DFT results

r²SCAN gives La5Ni2Cu5 (C2/m) an average volume of lanthanum atoms by Bader partitioning of 23.9 Å^3, an average volume of nickel atoms by Bader partitioning of 18.6 Å^3 and an average volume of copper atoms by Bader partitioning of 22.2 Å^3.

r2SCAN+rVV10 predicts that C20H14S2 (P-1) has an average electron effective mass of 9.30 m_0.

r2SCAN+rVV10 predicts that the rubidium europium chloride Rb2EuCl4 (I4/mmm) has an average volume of rubidium atoms by Bader partitioning of 31.3 Å^3, an average volume of europium atoms by Bader partitioning of 19.0 Å^3 and an average volume of chlorine atoms by Bader partitioning of 38.1 Å^3.

r²SCAN gives the erbium copper germanide ErCu2Ge2 (I4/mmm) a N(EF) of 0.20 per eV per atom.

r2SCAN+rVV10 shifted to the HSE06 gap predicts that Sr6TeSe3S2 (C2/m) has a static index of refraction (electronic only) of 2.18, an electronic part of the relative permittivity (εel) of 4.76, a refractive index at a wavelength of 589 nm of 2.29, an optical birefringence (λ → ∞) of 0.004, a Δn at 589 nm of 0.009 and an Abbe value of 13.

r²SCAN predicts that the strontium gold germanide Sr2Au2Ge (C2/m) has an imaginary part of the interband dielectric function at 0.5 eV of 36, an imaginary part of the interband dielectric function at 0.75 eV of 36, an imaginary part of the interband dielectric function at 1 eV of 29, an imaginary part of the interband dielectric function at 1.25 eV of 27, an imaginary part of the interband dielectric function at 1.5 eV of 22 and an imaginary part of the interband dielectric function at 2 eV of 12.

r²SCAN gives Ca2YAg2Al7 intermetallic (R-3m) a calculated energy gap of 0.00 eV.

r²SCAN predicts that Zn(OH)F (zinc hydroxyfluoride) (Pnma) has an electron DOS effective mass of 0.41 m_0, a conduction band effective density of states Nc at 300 K of 6.6e+18 per cm³, an energy separation between the two lowest conduction bands of 1.87 eV, an effective mass of holes of 1.8 m_0, a mdh* of 3.5 m_0 and a valence band effective density of states Nv at 300 K of 1.7e+20 per cm³.

r²SCAN predicts that Sc6TeO12 (R-3) has a mh* (ab plane) of 5.4 m_0 and a c-axis hole effective mass of 3.1 m_0.

r²SCAN gives Y2Pt4InAl3 intermetallic (P-4m2) an Y 4d PDOS at EF (states/eV/Y atom) of 0.82, a Pt 5d PDOS at EF (states/eV/Pt atom) of 0.23, an In 5s PDOS at EF (states/eV/In atom) of 0.041, an In 5p PDOS at EF (states/eV/In atom) of 0.69 and an Al 3p PDOS at EF (states/eV/Al atom) of 0.48.

r²SCAN predicts that La2SiN3 (Cmce) has a CIELAB lightness L* of 41, an a* value of 0.00, a yellowness (b*) of -15 and a chroma (C*ab) of 15.

r2SCAN+rVV10 predicts that the cesium protactinium plutonium selenide Cs2PaPu2Se6 (C2/m) has an average electron effective mass of 23.00 m_0.

r²SCAN predicts that Zr7Bi4 (C2/m) has a calculated energy gap of 0.00 eV.

r²SCAN gives Mg13Fe (C2/m) an average volume of magnesium atoms by Bader partitioning of 16.1 Å^3 and an average volume of iron atoms by Bader partitioning of 82.0 Å^3.

r²SCAN predicts that Nb3W4Mo intermetallic (P4/mmm) has a ΔHf of -0.04 eV/atom.

r²SCAN gives ScHfGa4 (Immm) a DOS at EF with SOC of 0.27 per eV per atom.